Calculated properties

Formula; System; Functional; Remark; Surface excess stress per side of the slab, parallel to the 5.04 Å cell axis (negative if compressive) [N/m]; Excess stress per surface transverse to the 5.04 Å cell edge (positive values tensile) [N/m]; Magnitude of the excess shear stress per face along the 5.04 Å cell edge [N/m]
polar o-phase (Pca21) Hf0.5Zr0.5O2 (001) film with 6 layers of metal ions and vacuum on both sides; [001] polar axis, alternating Hf/Zr cation planes, F⁻ adsorption on the positive face and F-for-O substitution on the negative face, 1 of each per 53 Å² (1×2) cell; r2SCAN+rVV10; "not checked against measurements; includes the effect of the field from its faces' net charge"; 0.09; 1.88; 0.33